substitutional Ti on one Si site 3.2 Å below the Si-terminated Mo₃Si(110) surface | rev-vdW-DF2 | height of the titanium atom over the uppermost atoms of the pristine surface -3.18 Å | off-center displacement of Ti 0.06 Å | nearest Ti–Mo separation 2.67 Å | net Bader charge of Ti 1.06 e | maximum host-atom displacement 0.10 Å
one Ti atom filling a single Si vacancy 4.4 Å beneath the Co/Si-terminated (100) facet of CoSi | rev-vdW-DF2 | height of the titanium atom over the uppermost atoms of the pristine surface -4.33 Å | off-center displacement of Ti 0.09 Å | nearest Ti–Co separation 2.40 Å | nearest Ti–Si separation 2.70 Å | net Bader charge of Ti 1.23 e | maximum host-atom displacement 0.18 Å
Ti_Ta defect 0.8 Å beneath the Si-terminated (10-12) surface of TaSi₂ | rev-vdW-DF2 | height of the titanium atom over the uppermost atoms of the pristine surface -0.74 Å | off-center displacement of Ti 0.04 Å | nearest Ti–Si separation 2.54 Å | net Bader charge of Ti 1.12 e | maximum host-atom displacement 0.05 Å
Ti_Cu in the outermost atomic layer of Cu(100) | rev-vdW-DF2 (remark: magnetic, but relaxed without spin) | height of the titanium atom over the uppermost atoms of the pristine surface 0.18 Å | off-center displacement of Ti 0.18 Å | nearest Ti–Cu separation 2.59 Å | net Bader charge of Ti 1.14 e | maximum host-atom displacement 0.05 Å
Ti in place of one Mo atom 1.2 Å below the Si-terminated hexagonal MoSi2(10-11) surface | rev-vdW-DF2 | height of the titanium atom over the uppermost atoms of the pristine surface -1.04 Å | off-center displacement of Ti 0.16 Å | nearest Ti–Si separation 2.55 Å | net Bader charge of Ti 1.14 e | maximum host-atom displacement 0.14 Å
Ti_Pd in the outermost atomic layer of Pd(100) | rev-vdW-DF2 | height of the titanium atom over the uppermost atoms of the pristine surface -0.21 Å | off-center displacement of Ti 0.21 Å | nearest Ti–Pd separation 2.58 Å | net Bader charge of Ti 1.38 e | maximum host-atom displacement 0.14 Å
one Ti atom filling a monovacancy 3.0 Å beneath the Mo(100) surface | rev-vdW-DF2 | height of the titanium atom over the uppermost atoms of the pristine surface -3.03 Å | off-center displacement of Ti 0.01 Å | nearest Ti–Mo separation 2.73 Å | net Bader charge of Ti 1.07 e | maximum host-atom displacement 0.03 Å
Ti in place of one Al atom 2.4 Å below the Al(111) surface | rev-vdW-DF2 | height of the titanium atom over the uppermost atoms of the pristine surface -2.39 Å | off-center displacement of Ti 0.01 Å | nearest Ti–Al separation 2.83 Å | net Bader charge of Ti 0.80 e | maximum host-atom displacement 0.10 Å